First-principles data

Calculations on a vacuum-separated ZrO₂ (010) slab containing 6 cation planes and constructed from the non-centrosymmetric orthorhombic structure (space group Pca2_1) (polarization along c, 2×1 supercell of 54 Å², unpassivated, 1 Al on Zr sites plus 1 H_i, dopants in the first subsurface cation layer) with r2SCAN on r2SCAN+rVV10 geometries (remark: the same calculation in r2SCAN+rVV10 missed its lab check) yield an E_seg (referenced to the film center, negative if favorable) of -0.701 eV per Al.